PdO2 (space group I41/amd)
functional: MACE-MPA-0 (machine-learned potential)
ΔE_f: -0.32 eV per atom

intermetallic NiCuAl (space group P3m1), (10-10) in-plane biaxial strain of +3.6%
functional: DFT-PBE
remark: doubtful: it includes the strain energy of another functional's geometry
total energy per atom referenced to zero strain: 4.977 meV atom⁻¹